Simulation summary

crystal  space group  case  method  surface energy per unit area [J/m²]
C2H8Cl2CuN4(11-1)  C2/c  terminated by 3 N over H2N  r²SCAN+rVV10  0.22
Ca2SnO4(010)  Pbam  terminated by O over Ca  r2SCAN  1.44
Sc2SbSe  Pnma  (100) surface, ending in Sb (out of SbSe) over Sc, Sc, Se (out of SbSe), SbSe, Sc, Sc, Sc, Sc, SbSe and SbSe  r2SCAN  1.16
Ni2ZrSn  Fm-3m  (100) surface, ending in half a plane of Ni over ZrSn  r2SCAN  1.94
SrPd3O4(100)  Pm-3n  terminated by a half layer of SrPd2 over PdO4  r2SCAN  1.62
Sc2RhB6(041)  Pbam  terminated by B over RhB2  r2SCAN  2.24
Si2BAs(101)  I-42d  terminated by a half layer of Si over As  r2SCAN  1.54
K3AuSn4(100)  Pmmn  terminated by Sn over K3AuSn2  r2SCAN  0.28
Al2(CN2)3(10-11)  R-3c  terminated by N over CN  r2SCAN  0.67
Ca2Pd2Ag(001)  Immm  terminated by Ca over Pd2Ag  r2SCAN  0.90
Ca13Al14(10-1)  C2/m  terminated by 2 Ca over Ca  r2SCAN  0.75
CaCrOTe2(100)  C2/m  terminated by Ca over OTe  r2SCAN  0.52
post-titanite CaGe2O5(100)  -  terminated by 2 O over Ca  r2SCAN  1.19
TaW(100)  C2/m  terminated by TaW over TaW  r2SCAN  3.65
Y4Rh9Ge5(0001)  R-3m  terminated by a half layer of Ge over Y  r2SCAN  1.71
C8H8Cu2N8(10-2)  P2_1/c  terminated by N (out of CNH) over CH (out of CNH) and H  r²SCAN+rVV10  0.33
wurtzite-stannite Ag2HgSnSe4(010)  -  terminated by 2 Se over 2 Ag  r²SCAN+rVV10  0.25
K2SrNb6Cl18(01-12)  R-3  terminated by Cl over K, 2 Cl and Nb  r2SCAN  0.18
vacancy-ordered double perovskite Rb2PdI6(110)  -  terminated by 2 I over Rb2PdI2  r²SCAN+rVV10  0.20
NaCl-type DySe(110)  -  terminated by DySe over DySe  r2SCAN  0.98
Ca2MgMoO6(010)  P2_1/c  terminated by O over O  r2SCAN  1.16
Sb3O7F(100)  Cmmm  terminated by 2 O over Sb3O3F  r2SCAN  0.74
Mg2NiO3  C2/m  (10-1) surface, ending in Mg2NiO3 over Mg2NiO3  r²SCAN+U  1.11
Mg2AgSn  P4/mmm  (102) surface, ending in Mg over AgSn  r2SCAN  0.56
TaVO4(10-1)  P2_1/c  terminated by 2 O over TaV  r²SCAN+U  1.33
AgZn2GaO4(101)  I-42m  terminated by a half layer of Ag over O  r2SCAN  0.93
C6H8Cl2CuN2  C2/m  (001) surface, ending in 2 H over 2 H  r²SCAN+rVV10  0.12
Cr3Si-type Mo3Si(110)  -  terminated by a half layer of Si over Mo  r2SCAN  2.77
AgGeNbO5(110)  C2/c  terminated by O over AgGeO  r2SCAN  0.80
BaMg2Sb2(001)  I4/mmm  terminated by a half layer of Ba over Sb  r²SCAN+rVV10  0.57
CrSbSe3(001)  Pnma  terminated by Se over Sb  r²SCAN+rVV10  0.28
LaCuOS  P4/nmm  (101) surface, ending in La over CuO  r2SCAN  0.83